{"formula": "NiPdO3", "sg": "R-3", "xc": "r2SCAN+U", "mean phonon frequency (Ni) [cm-1]": 224, "mean phonon frequency (Pd) [cm-1]": 268, "mean phonon frequency (O) [cm-1]": 482}